Within DFT-r2SCAN, a carbon-on-oxygen substitution in β-gallium oxide [#12] (charge 0, on the O site with 3 Ga at 1.84 to 1.94 Å, atom: O with 1 C at 1.62 Å and 3 Ga at 1.97 to 2.19 Å, 1.6 Å from the defect) is found to have a Bader charge of O (ground state) of -1.15 e and a change in the Bader charge of O (from the perfect crystal) of 0.15 e.

Within DFT-r2SCAN, the nitrogen–tungsten complex (N$_\text{O}$–W$_\text{In}$) in cubic indium oxide (defect charge +2, In site with CN = 6, host d(In–O) = 2.13–2.23 Å) is found to have a Bader charge of O (one atom 3.2 Å from the defect's centre) of -1.28 e, a Bader charge of O (mean over 2 atoms 3.5 Å from the defect's centre) of -1.27 e, a Bader charge of O (one atom 3.6 Å from the defect's centre) of -1.28 e, a Bader charge of O (mean over 2 atoms 3.7 Å from the defect's centre) of -1.28 e, a Bader charge of In (one atom 3.7 Å from the defect's centre) of 1.94 e and a Bader charge of O (one atom 3.8 Å from the defect's centre) of -1.28 e.

Within r2SCAN on r2SCAN+rVV10 geometries, a surface O atom (bonded to Si, and to Mo of the adsorbate; accepting an H bond from O; 0.7 Å below the adsorbate-free surface's top heavy atom) beside reacted Mo(NtBu)2(NMe2)2 (turned into C12H31MoN4 (with H from the slab, on O)) on amorphous SiO$_{2}$ with a surface OH density of 4.1 nm⁻² (θ = 0.34 nm⁻²) (remark: one small patch, and a learned potential made the glass; the surface is metastable, as it has a lower form; other products may be lower) is found to have a Bader charge of O (ground state) of -1.49 e and a Bader charge of O (with the core hole, counting its charge) of -0.87 e.

The zinc–hydrogen complex (Zn$_\text{Ga}$–H$_\text{i}$) in IGZO [#10] (Ga and Zn ordered in rows, charge 0, atom: O with 1 H at 0.97 Å and 3 Zn at 2.00 to 2.10 Å, 1.0 Å from the defect) was studied in DFT-r2SCAN, where its Bader charge of O (ground state) equals -1.31 e and its change in the Bader charge of O (from the perfect crystal) equals -0.01 e.

Within DFT-r2SCAN, O bound to the Ni vacancy in trinickel aluminide [#221] (O coordinated by 4 Ni) (remark: run without spin, though r2SCAN would give the crystal moments) is found to have a Bader charge of O of -1.02 e and a Bader volume of O of 9.3 Å³.

A carbon-on-oxygen substitution in α-alumina (charge state +2) was studied in DFT-r2SCAN, where its Bader charge of O (mean over 3 atoms 2.8 Å from the defect's centre) equals -1.67 e, its Bader charge of O (mean over 2 atoms 2.9 Å from the defect's centre) equals -1.67 e, its Bader charge of Al (one atom 3.0 Å from the defect's centre) equals 2.51 e, its Bader charge of O (one atom 3.2 Å from the defect's centre) equals -1.67 e, its Bader charge of O (one atom 3.7 Å from the defect's centre) equals -1.68 e and its Bader charge of O (one atom 4.3 Å from the defect's centre) equals -1.67 e.

The vacancy–hydrogen complex (V$_\text{Ti}$–H$_\text{i}$) in anatase (titanium dioxide) (charge state -3) was studied in DFT-r2SCAN, where its Bader charge of O (one atom 1.4 Å from the defect's centre) equals -1.27 e, its Bader charge of O (one atom 1.7 Å from the defect's centre) equals -1.08 e, its Bader charge of O (mean over 3 atoms 2.4 Å from the defect's centre) equals -1.04 e, its Bader charge of O (one atom 2.6 Å from the defect's centre) equals -1.01 e, its Bader charge of Ti (one atom 2.7 Å from the defect's centre) equals 2.31 e and its Bader charge of Ti (one atom 2.8 Å from the defect's centre) equals 2.30 e.

Within r2SCAN on r2SCAN+rVV10 geometries, a surface O atom (bonded to Si, and to Si of the adsorbate; accepting an H bond from N; level with the adsorbate-free surface's top heavy atom) beside the adsorbed product of the step O-H* + SiMe3(NMe2) → O-SiMe3* + HNMe2 on β-Si$_{3}$N$_{4}$(0001) slab terminated by 6.0 OH and 6.0 NH per square nanometer of surface (θ = 0.67 nm⁻²) (remark: the surface is metastable, as it has a lower form; the product may have lower forms) is found to have a Bader charge of O (ground state) of -1.65 e and a Bader charge of O (with the core hole, counting its charge) of -0.94 e.

Within r2SCAN on r2SCAN+rVV10 geometries, an O atom (bonded to H and Si) of gaseous tris(tert-butoxy)(hydroxy)silane (Si(OH)(OtBu)3) (isolated molecule) is found to have a Bader charge of O (ground state) of -1.47 e and a Bader charge of O (with the core hole, counting its charge) of -0.84 e.

Within r2SCAN on r2SCAN+rVV10 geometries, an O atom (in C8H10O2Ru; bonded to C, and to W of the surface) of reacted tricarbonyl(2,3-dimethylbutadiene)ruthenium (split into C8H10O2Ru (on W) and CO (on W)) on clean (110) surface of tungsten (θ = 0.88 nm⁻²) (remark: other products may be lower) is found to have a Bader charge of O (ground state) of -1.15 e, a Bader charge of O (with the core hole, counting its charge) of -0.76 e and an adsorbate's gain of Bader electrons with the core hole (which overstates the charge transfer) of 0.83.

Within DFT-r2SCAN, an yttrium-on-hafnium substitution in monoclinic hafnium oxide [#14] (charge state -1) is found to have a Bader charge of O (mean over 3 atoms 2.2 Å from the defect's centre) of -1.33 e, a Bader charge of O (mean over 3 atoms 2.3 Å from the defect's centre, the lower in value of 2 sorts there) of -1.36 e, a Bader charge of O (one atom 2.3 Å from the defect's centre, the higher in value of 2 sorts there) of -1.30 e, a Bader charge of Hf (one atom 3.3 Å from the defect's centre) of 2.64 e, a Bader charge of Hf (mean over 4 atoms 3.4 Å from the defect's centre) of 2.65 e and a Bader charge of Hf (mean over 2 atoms 3.5 Å from the defect's centre) of 2.65 e.

An yttrium-on-tin substitution in rutile tin dioxide (charge state -1) was studied in DFT-r2SCAN, where its Bader charge of O (mean over 6 atoms 2.2 Å from the defect's centre) equals -1.32 e, its Bader charge of Sn (mean over 2 atoms 3.2 Å from the defect's centre) equals 2.58 e, its Bader charge of O (mean over 4 atoms 3.6 Å from the defect's centre) equals -1.30 e and its Bader charge of Sn (mean over 3 atoms 3.7 Å from the defect's centre) equals 2.57 e.

Within r2SCAN on r2SCAN+rVV10 geometries, an O atom (bonded to S, and to Si of the surface) of intact adsorbed SOCl2 on bare NiSi(010), in the setting Pnma, whose b is the shortest axis (coverage 0.89 per nm²) (remark: the thin slab distorts; the surface is metastable, as it has a lower form; at best metastable, as a reacted form is lower) is found to have a Bader charge of O (ground state) of -1.39 e, a Bader charge of O (with the core hole, counting its charge) of -0.86 e and an adsorbate's gain of Bader electrons with the core hole (which overstates the charge transfer) of 0.65.

O interstitial at the (111) ISF in aluminum [#225] was studied in r2SCAN (VASP), where its Bader charge of O (on the lowest site in the fault) equals -1.9 e, its shortest O-Al distance (on the lowest site in the fault) equals 1.868 Å, its Bader charge of O (far from the fault) equals -1.9 e, its shortest O-Al distance (far from the fault) equals 1.865 Å and its relaxation volume (far from the fault) equals 9.4 Å³.

Within r2SCAN on r2SCAN+rVV10 geometries, a surface O atom (bonded to 3 Ti, and to Hf of the adsorbate; 0.2 Å above the adsorbate-free surface's top heavy atom) beside intact adsorbed HfI4 on (111) face of TiN with a full O adlayer, one-third H-capped, occupying the positions of the missing next N layer (θ = 1.08 nm⁻²) (remark: an idealized termination) is found to have a Bader charge of O (ground state) of -1.34 e and a Bader charge of O (with the core hole, counting its charge) of -0.84 e.

An O atom (bonded to Mo, and to Ge of the surface) of intact adsorbed MoO2Cl2 on clean Ge(100)-p(2×2) with buckled dimers (θ = 0.78 nm⁻²) was studied in r2SCAN on r2SCAN+rVV10 geometries, where its Bader charge of O (ground state) equals -1.00 e.